Simulation summary

Q: What does PBEsol give for cubic perovskite MgO₃Sn?
A: The cell volume per atom is 13 Å³/atom.

Task: estimate the PBE result for trigonal Al₃O₆Sc (P-3m1, #164) (pressurized to 4 GPa).
Answer: cell volume per atom 10 Å³/atom

Q: What does PBE give for hexagonal NbP₂Ta (P-6m2, #187)?
A: The elastic stiffness coefficient c13 is 147.3 GPa, the elastic stiffness coefficient c33 is 408.4 GPa and the elastic stiffness coefficient c44 is 190.2 GPa.

Task: estimate the PBEsol result for monoclinic HfO₈Ti₂Zr (Pm, #6).
Answer: CBM effective mass 1.62 mₑ